Task: estimate the r2SCAN meta-GGA result for Y₃Mg₂Sn (space group P-3m1, #164).
Answer: incompressibility 53 GPa

Q: What does r2SCAN+rVV10 give for Y₅BTe₄ (space group I4, #79)?
A: The incompressibility is 63 GPa.